harmonic transition-state theory on RPBE//rev-vdW-DF2 predicts that the surface reaction CH3CH2OH(ads) + Cl(ads) → CH3CH2O(ads) + HCl(ads) on Co(0001) has a common logarithm of the rate constant of the forward reaction in s⁻¹ per site, at 200 °C and unit coverages of 1.1, a common logarithm of the rate constant of the forward reaction in s⁻¹ per site, at 300 °C and unit coverages of 3.1, a common logarithm of the rate constant of the forward reaction in s⁻¹ per site, at 400 °C and unit coverages of 4.6 and a log₁₀(k_−1/s⁻¹), reverse step, per site with θ = 1 for each reacting adsorbate, T = 300 °C of 10.0.
harmonic transition-state theory on r²SCAN+rVV10//rev-vdW-DF2 predicts that the dissociation of adsorbed Ru(C2H5)Cl3 into adsorbed RuCl3 and C2H5 on the Al-terminated RuAl(100) surface (remark: the same calculation in rev-vdW-DF2 missed its lab check on barriers) has a log10 of the forward rate coefficient in s⁻¹ at 200 °C of -4.4, a log10 of the forward rate coefficient in s⁻¹ at 300 °C of -1.2 and a log10 of the forward rate coefficient in s⁻¹ at 400 °C of 1.1.
harmonic transition-state theory on rev-vdW-DF2 predicts that the reaction SiN(CH3)2* → N(CH3)2* + Si* on Si-terminated ZrSi2(021) (axes c < a < b) (remark: this method missed its lab check on barriers) has a log10 of the forward rate coefficient in s⁻¹ at 200 °C of 1.9, a log10 of the forward rate coefficient in s⁻¹ at 300 °C of 3.6, a log10 of the forward rate coefficient in s⁻¹ at 400 °C of 4.7 and a log₁₀(k_−1/s⁻¹), reverse step, per site with θ = 1 for each reacting adsorbate, T = 300 °C of 1.6.
harmonic transition-state theory on optB88-vdW//rev-vdW-DF2 gives the HCl* + O* → OH* + Cl* step on the Al/Ni-terminated (110) facet of NiAl (remark: the same calculation in rev-vdW-DF2 missed its lab check on barriers; a lower minimum lies just before the saddle) a common logarithm of the rate constant of the forward reaction in s⁻¹ per site, at 200 °C and unit coverages of 12.1, a common logarithm of the rate constant of the forward reaction in s⁻¹ per site, at 300 °C and unit coverages of 12.0 and a common logarithm of the rate constant of the forward reaction in s⁻¹ per site, at 400 °C and unit coverages of 11.9.
harmonic transition-state theory on RPBE//rev-vdW-DF2 gives Ru(CO)2* dissociation to Ru(CO)* + CO* over the Ru/Si-terminated CsCl-type RuSi(110) slab a log10 of the forward rate coefficient in s⁻¹ at 200 °C of 4.8, a log10 of the forward rate coefficient in s⁻¹ at 300 °C of 6.2, a log10 of the forward rate coefficient in s⁻¹ at 400 °C of 7.2 and a log₁₀(k_−1/s⁻¹), reverse step, per site with θ = 1 for each reacting adsorbate, T = 300 °C of 8.3.
harmonic transition-state theory on rev-vdW-DF2 gives the elementary step Mo(NH)F* → MoF* + NH* on the Mo/N termination of β-Mo2N(001) (remark: this method missed its lab check on barriers; the barrier may be far too high, as the path may not begin at the reactant's lowest pose) a log10 of the forward rate coefficient in s⁻¹ at 200 °C of 0.9, a log10 of the forward rate coefficient in s⁻¹ at 300 °C of 3.2, a log10 of the forward rate coefficient in s⁻¹ at 400 °C of 4.7 and a log₁₀(k_−1/s⁻¹), reverse step, per site with θ = 1 for each reacting adsorbate, T = 300 °C of 6.2.
harmonic transition-state theory on r²SCAN+rVV10//rev-vdW-DF2 gives AlCl* → Al* + Cl* on Al3Sc(111) (Al/Sc termination) (remark: the same calculation in rev-vdW-DF2 missed its lab check on barriers) a log10 of the forward rate coefficient in s⁻¹ at 200 °C of 8.0, a log10 of the forward rate coefficient in s⁻¹ at 300 °C of 8.8, a log10 of the forward rate coefficient in s⁻¹ at 400 °C of 9.3, a log₁₀(k_−1/s⁻¹), reverse step, per site with θ = 1 for each reacting adsorbate, T = 300 °C of 8.9 and a log10 of the reactive sticking coefficient at 300 °C of 0.0.
harmonic transition-state theory on RPBE//rev-vdW-DF2 predicts that Co(CO)2(a) → Co(CO)(a) + CO(a), CoSi(100), Co/Si termination (remark: no saddle was found on the path) has a log10 of the forward rate coefficient in s⁻¹ at 200 °C of 9.9, a log10 of the forward rate coefficient in s⁻¹ at 300 °C of 10.6, a log10 of the forward rate coefficient in s⁻¹ at 400 °C of 11.1 and a log₁₀(k_−1/s⁻¹), reverse step, per site with θ = 1 for each reacting adsorbate, T = 300 °C of 10.7.
harmonic transition-state theory on RPBE//rev-vdW-DF2 gives the reaction Ru(CH3NC(CH3)NCH2)(Me-amd)* → Ru(Me-amd)* + CH3NC(CH3)NCH2* on Ru(10-11) (Me-amd: N,N'-dimethylacetamidinate) (remark: the barrier may be too low, as DFT didn't follow the whole path) a log10 of the forward rate coefficient in s⁻¹ at 200 °C of 5.0, a log10 of the forward rate coefficient in s⁻¹ at 300 °C of 6.8, a log10 of the forward rate coefficient in s⁻¹ at 400 °C of 8.0 and a log₁₀(k_−1/s⁻¹), reverse step, per site with θ = 1 for each reacting adsorbate, T = 300 °C of 1.9.
harmonic transition-state theory on rev-vdW-DF2 gives the loss of one H atom from adsorbed AlH3Cl to the Al/Ir-terminated IrAl(110) surface, leaving AlH2Cl* and H* (remark: this method missed its lab check on barriers; a bond is so stretched that an adsorbate may be little more than its pieces; the barrier may be too low, as DFT didn't follow the whole path) a log10 of the forward rate coefficient in s⁻¹ at 200 °C of 11.2, a log10 of the forward rate coefficient in s⁻¹ at 300 °C of 11.5, a log10 of the forward rate coefficient in s⁻¹ at 400 °C of 11.8 and a log₁₀(k_−1/s⁻¹), reverse step, per site with θ = 1 for each reacting adsorbate, T = 300 °C of 5.2.
harmonic transition-state theory on rev-vdW-DF2 gives the surface reaction WCl6(ads) + SiH3(ads) → WCl5(ads) + SiH3Cl(ads) on W(110) (remark: this method missed its lab check on barriers; close to its periodic image, so may depend on the cell's size; only an estimate, as no saddle converged; further bonds break past the saddle) a common logarithm of the rate constant of the forward reaction in s⁻¹ per site, at 200 °C and unit coverages of 8.4, a common logarithm of the rate constant of the forward reaction in s⁻¹ per site, at 300 °C and unit coverages of 9.1, a common logarithm of the rate constant of the forward reaction in s⁻¹ per site, at 400 °C and unit coverages of 9.7 and a log₁₀(k_−1/s⁻¹), reverse step, per site with θ = 1 for each reacting adsorbate, T = 300 °C of -18.0.
harmonic transition-state theory on optB88-vdW//rev-vdW-DF2 gives the decomposition of N2H4* into NH2NH* and H* over Ir(111) with MeCp preadsorbed at 1.2 × 10¹⁴ cm⁻² (surface cell area 1.61 nm²) (remark: the same calculation in rev-vdW-DF2 missed its lab check on clean surfaces' barriers) a log10 of the forward rate coefficient in s⁻¹ at 200 °C of 5.4, a log10 of the forward rate coefficient in s⁻¹ at 300 °C of 6.5, a log10 of the forward rate coefficient in s⁻¹ at 400 °C of 7.3 and a log₁₀(k_−1/s⁻¹), reverse step, per site with θ = 1 for each reacting adsorbate, T = 300 °C of 5.7.
harmonic transition-state theory on optB88-vdW//rev-vdW-DF2 gives the reaction Ni(tmeda)Cl* → NiCl* + tmeda* on Ni-terminated δ-Ni2Si(100) (axes b < a < c) (tmeda: tetramethylethylenediamine) (remark: the same calculation in rev-vdW-DF2 missed its lab check on barriers; the barrier may be far too high, as the path may not begin at the reactant's lowest pose) a log10 of the forward rate coefficient in s⁻¹ at 200 °C of 8.4, a log10 of the forward rate coefficient in s⁻¹ at 300 °C of 9.2, a log10 of the forward rate coefficient in s⁻¹ at 400 °C of 9.8 and a log₁₀(k_−1/s⁻¹), reverse step, per site with θ = 1 for each reacting adsorbate, T = 300 °C of 5.5.
harmonic transition-state theory on RPBE//rev-vdW-DF2 predicts that NH3* + Cl* → NH2* + HCl* on RhAl(110) (Al/Rh termination) (remark: only an estimate, as no saddle converged) has a common logarithm of the rate constant of the forward reaction in s⁻¹ per site, at 200 °C and unit coverages of -2.7, a common logarithm of the rate constant of the forward reaction in s⁻¹ per site, at 300 °C and unit coverages of -0.1, a common logarithm of the rate constant of the forward reaction in s⁻¹ per site, at 400 °C and unit coverages of 1.7 and a log₁₀(k_−1/s⁻¹), reverse step, per site with θ = 1 for each reacting adsorbate, T = 300 °C of 8.9.
harmonic transition-state theory on r²SCAN+rVV10//rev-vdW-DF2 predicts that H elimination from cyclo[C(CH2)CHCHCHCH]* to give cyclo[C(CH2)CCHCHCH]* + H* on the Si-terminated (011) face of PtSi (b < a < c) (remark: the same calculation in rev-vdW-DF2 missed its lab check on barriers; only an estimate, as no saddle converged) has a log10 of the forward rate coefficient in s⁻¹ at 200 °C of -2.9, a log10 of the forward rate coefficient in s⁻¹ at 300 °C of 0.0, a log10 of the forward rate coefficient in s⁻¹ at 400 °C of 2.0, a log₁₀(k_−1/s⁻¹), reverse step, per site with θ = 1 for each reacting adsorbate, T = 300 °C of 2.1 and a log10 of the reactive sticking coefficient at 300 °C of 0.0.
harmonic transition-state theory on optB88-vdW//rev-vdW-DF2 gives the reaction Ta((CH3)3CN)(N(CH3)2)3(NH2)* → Ta((CH3)3CN)(N(CH3)2)2(NH2)* + N(CH3)2* on N-terminated ε-TaN(10-11) (remark: the same calculation in rev-vdW-DF2 missed its lab check on barriers) a log10 of the forward rate coefficient in s⁻¹ at 200 °C of 6.1, a log10 of the forward rate coefficient in s⁻¹ at 300 °C of 7.1, a log10 of the forward rate coefficient in s⁻¹ at 400 °C of 7.8 and a log₁₀(k_−1/s⁻¹), reverse step, per site with θ = 1 for each reacting adsorbate, T = 300 °C of -5.3.
harmonic transition-state theory on rev-vdW-DF2 gives *SiBrI3 → *SiBrI2 + *I on C54-TiSi2(111) (Si-terminated) (remark: this method missed its lab check on barriers) a log10 of the forward rate coefficient in s⁻¹ at 200 °C of 11.8, a log10 of the forward rate coefficient in s⁻¹ at 300 °C of 12.0, a log10 of the forward rate coefficient in s⁻¹ at 400 °C of 12.1, a log₁₀(k_−1/s⁻¹), reverse step, per site with θ = 1 for each reacting adsorbate, T = 300 °C of 0.6 and a log10 of the reactive sticking coefficient at 300 °C of -0.1.
harmonic transition-state theory on optB88-vdW//rev-vdW-DF2 gives the reaction cyclo[CCCH2CH2CHCHCH2CH]* → cyclo[CCCH2CH2CCHCH2CH]* + H* on Rh(211) (remark: the same calculation in rev-vdW-DF2 missed its lab check on barriers) a log10 of the forward rate coefficient in s⁻¹ at 200 °C of 6.0, a log10 of the forward rate coefficient in s⁻¹ at 300 °C of 7.3, a log10 of the forward rate coefficient in s⁻¹ at 400 °C of 8.2 and a log₁₀(k_−1/s⁻¹), reverse step, per site with θ = 1 for each reacting adsorbate, T = 300 °C of 8.9.
harmonic transition-state theory on RPBE//rev-vdW-DF2 gives CH2* → CH* + H* on the Si-terminated NiSi2(111) surface a log10 of the forward rate coefficient in s⁻¹ at 200 °C of -1.8, a log10 of the forward rate coefficient in s⁻¹ at 300 °C of 0.7, a log10 of the forward rate coefficient in s⁻¹ at 400 °C of 2.6 and a log₁₀(k_−1/s⁻¹), reverse step, per site with θ = 1 for each reacting adsorbate, T = 300 °C of 4.4.
harmonic transition-state theory on RPBE//rev-vdW-DF2 predicts that Cl–Si bond cleavage in adsorbed SiCl on Ni(111), leaving Cl* and Si* has a log10 of the forward rate coefficient in s⁻¹ at 200 °C of 3.0, a log10 of the forward rate coefficient in s⁻¹ at 300 °C of 4.7, a log10 of the forward rate coefficient in s⁻¹ at 400 °C of 5.9 and a log₁₀(k_−1/s⁻¹), reverse step, per site with θ = 1 for each reacting adsorbate, T = 300 °C of 8.5.
harmonic transition-state theory on RPBE//rev-vdW-DF2 predicts that the reaction Cu(iPr-amd)* + H* → Cu* + HiPr-amd* on Cu(111) (HiPr-amd: N,N'-diisopropylacetamidine, iPr-amd: N,N'-diisopropylacetamidinate) (remark: the saddle is only one stage's, and another may be higher; DFT didn't follow the whole path) has a common logarithm of the rate constant of the forward reaction in s⁻¹ per site, at 200 °C and unit coverages of 2.9, a common logarithm of the rate constant of the forward reaction in s⁻¹ per site, at 300 °C and unit coverages of 4.7, a common logarithm of the rate constant of the forward reaction in s⁻¹ per site, at 400 °C and unit coverages of 5.9 and a log₁₀(k_−1/s⁻¹), reverse step, per site with θ = 1 for each reacting adsorbate, T = 300 °C of 3.5.
harmonic transition-state theory on optB88-vdW//rev-vdW-DF2 gives the reaction COH* → OH* + C* on Mo/Si-terminated tetragonal MoSi2(110) (remark: the same calculation in rev-vdW-DF2 missed its lab check on barriers) a log10 of the forward rate coefficient in s⁻¹ at 200 °C of 4.5, a log10 of the forward rate coefficient in s⁻¹ at 300 °C of 5.9, a log10 of the forward rate coefficient in s⁻¹ at 400 °C of 6.9 and a log₁₀(k_−1/s⁻¹), reverse step, per site with θ = 1 for each reacting adsorbate, T = 300 °C of -0.9.
harmonic transition-state theory on RPBE//rev-vdW-DF2 predicts that the reaction SiFCH3* → CH3* + SiF* on Si-terminated tetragonal WSi2(112) has a log10 of the forward rate coefficient in s⁻¹ at 200 °C of -0.8, a log10 of the forward rate coefficient in s⁻¹ at 300 °C of 1.5 and a log10 of the forward rate coefficient in s⁻¹ at 400 °C of 3.2.
harmonic transition-state theory on optB88-vdW//rev-vdW-DF2 predicts that H transfer from adsorbed CHNH to the Ni/Si-terminated NiSi(010) surface (unit cell with b < a < c) to give HCN* and H* (remark: the same calculation in rev-vdW-DF2 missed its lab check on barriers) has a log10 of the forward rate coefficient in s⁻¹ at 200 °C of 1.6, a log10 of the forward rate coefficient in s⁻¹ at 300 °C of 3.6, a log10 of the forward rate coefficient in s⁻¹ at 400 °C of 5.0 and a log₁₀(k_−1/s⁻¹), reverse step, per site with θ = 1 for each reacting adsorbate, T = 300 °C of 4.4.
harmonic transition-state theory on optB88-vdW//rev-vdW-DF2 gives CH3C(C)CH2* → CH3C(C)CH* + H* on the Si-terminated TaSi2(10-12) surface (remark: the same calculation in rev-vdW-DF2 missed its lab check on barriers; the surface itself rearranges) a log10 of the forward rate coefficient in s⁻¹ at 200 °C of 6.6, a log10 of the forward rate coefficient in s⁻¹ at 300 °C of 7.7 and a log10 of the forward rate coefficient in s⁻¹ at 400 °C of 8.5.
harmonic transition-state theory on RPBE//rev-vdW-DF2 gives the reaction AlH(CH3)2F* + TiF3* → Al(CH3)2F* + TiHF3* on Al-terminated γ-TiAl(110) (remark: may include the slab's own magnetism; a lower minimum lies just before the saddle) a common logarithm of the rate constant of the forward reaction in s⁻¹ per site, at 200 °C and unit coverages of 8.5, a common logarithm of the rate constant of the forward reaction in s⁻¹ per site, at 300 °C and unit coverages of 9.0 and a common logarithm of the rate constant of the forward reaction in s⁻¹ per site, at 400 °C and unit coverages of 9.3.
harmonic transition-state theory on rev-vdW-DF2 predicts that the loss of one Cl atom from adsorbed SiCl3 to the Mo(321) surface, leaving SiCl2* and Cl* (remark: this method missed its lab check on barriers; a reactant or product has no intact minimum; further bonds break past the saddle) has a log10 of the forward rate coefficient in s⁻¹ at 200 °C of 12.0, a log10 of the forward rate coefficient in s⁻¹ at 300 °C of 12.2 and a log10 of the forward rate coefficient in s⁻¹ at 400 °C of 12.2.
harmonic transition-state theory on r²SCAN+rVV10//rev-vdW-DF2 predicts that the ligand dissociation step Al(N(CH3)2)F2_ads → AlF2_ads + N(CH3)2_ads on the Al-terminated Al3Ti(110) slab (remark: the same calculation in rev-vdW-DF2 missed its lab check on barriers) has a log10 of the forward rate coefficient in s⁻¹ at 200 °C of 2.5, a log10 of the forward rate coefficient in s⁻¹ at 300 °C of 4.4, a log10 of the forward rate coefficient in s⁻¹ at 400 °C of 5.7, a log₁₀(k_−1/s⁻¹), reverse step, per site with θ = 1 for each reacting adsorbate, T = 300 °C of 7.8 and a log10 of the reactive sticking coefficient at 300 °C of 0.0.
harmonic transition-state theory on optB88-vdW//rev-vdW-DF2 predicts that CHNH* → CNH* + H* on the Al-terminated Al3Ta(110) surface (remark: the same calculation in rev-vdW-DF2 missed its lab check on barriers) has a log10 of the forward rate coefficient in s⁻¹ at 200 °C of -1.7, a log10 of the forward rate coefficient in s⁻¹ at 300 °C of 0.9, a log10 of the forward rate coefficient in s⁻¹ at 400 °C of 2.7 and a log₁₀(k_−1/s⁻¹), reverse step, per site with θ = 1 for each reacting adsorbate, T = 300 °C of 8.0.
harmonic transition-state theory on rev-vdW-DF2 predicts that CHCHCCHCH(a) → CHCHCCH(a) + CH(a), CoSi2(110), Co/Si termination (remark: this method missed its lab check on barriers) has a log10 of the forward rate coefficient in s⁻¹ at 200 °C of -5.6, a log10 of the forward rate coefficient in s⁻¹ at 300 °C of -2.3, a log10 of the forward rate coefficient in s⁻¹ at 400 °C of 0.0 and a log₁₀(k_−1/s⁻¹), reverse step, per site with θ = 1 for each reacting adsorbate, T = 300 °C of 4.5.
harmonic transition-state theory on optB88-vdW//rev-vdW-DF2 predicts that MoO2Cl* → MoO2* + Cl* on the Si-terminated Mo3Si(110) surface (remark: the same calculation in rev-vdW-DF2 missed its lab check on barriers) has a log10 of the forward rate coefficient in s⁻¹ at 200 °C of 9.2, a log10 of the forward rate coefficient in s⁻¹ at 300 °C of 9.8, a log10 of the forward rate coefficient in s⁻¹ at 400 °C of 10.3 and a log₁₀(k_−1/s⁻¹), reverse step, per site with θ = 1 for each reacting adsorbate, T = 300 °C of 9.1.
harmonic transition-state theory on rev-vdW-DF2 gives the reaction SiFI* → SiF* + I* on Si-terminated MnP-type RhSi(011) (axes b < a < c) (remark: this method missed its lab check on barriers) a log10 of the forward rate coefficient in s⁻¹ at 200 °C of 8.9, a log10 of the forward rate coefficient in s⁻¹ at 300 °C of 9.6, a log10 of the forward rate coefficient in s⁻¹ at 400 °C of 10.1 and a log₁₀(k_−1/s⁻¹), reverse step, per site with θ = 1 for each reacting adsorbate, T = 300 °C of 9.7.